DFT results

Q: What does WC give for barium calcium sulfide (BaCaS₂) in R-3m, #166 (+1.6% biaxial strain parallel to (0001), zero out-of-plane strain)?
A: The energy relative to the unstrained cell is 5.043 meV/atom and the mean in-plane stress, positive in tension is 1.793 GPa.

Q: What does GGA-PBEsol give for CaMgPt2Al in I-4m2?
A: The bulk modulus is 97 GPa.

Q: What does GGA-PBEsol give for tetragonal KN₃?
A: The computed band gap is 4.17 eV.

Task: estimate the GGA-PBEsol result for Mg₄GeSe₅ in I4/m, #87 (remark: doubtful).
Answer: mean electron effective mass 0.34 electron masses

Task: estimate the r²SCAN result for Zn₂Sn₂Sb₃P in C2, #5.
Answer: formation energy -0.13 eV per atom

Q: What does r²SCAN give for the Li-Rh-In compound LiRh₂In in Fm-3m, #225 (remark: without LO-TO splitting)?
A: The highest zone-center phonon frequency is 376 cm⁻¹.

Q: What does TASK give for γ-Ni₂SiO₄ (+3% biaxial strain parallel to (111), zero out-of-plane strain)?
A: The net magnetic moment is 0.57 μB per atom.

Task: estimate the TM result for Ag2CdSiTe4 in I-42m.
Answer: mean electron effective mass 0.07 electron masses

Q: What does EAM (force field) give for the Co-Ni-Pd compound CoNiPd in Imm2, #44?
A: The shear modulus (Hill average) is 52.80 GPa, the Young's modulus (Hill average) is 143.0 GPa, the Poisson's ratio (Hill average) is 0.354, the longitudinal speed of sound in a polycrystal is 4.852 km/s, the transverse speed of sound in a polycrystal is 2.307 km/s and the elastic Debye temperature is 332.9 K.

Task: estimate the r²SCAN+SOC result for Ga₄AlN₄Sb in Imm2, #44.
Answer: density of states within about 0.4 eV of the Fermi level 0.123 states/eV per atom

Q: What does HSE give for NaAlAsH in P6₃mc, #186?
A: The lowest optical phonon at the zone centre (negative if imaginary) is 56.97 cm⁻¹.

Task: estimate the HSE result for CaZn2O3 in Immm.
Answer: volume 11.6 Å³ per atom